When Ba2PrUO6 (I4/m) is calculated with r2SCAN+U, the E_form is -3.49 eV atom⁻¹.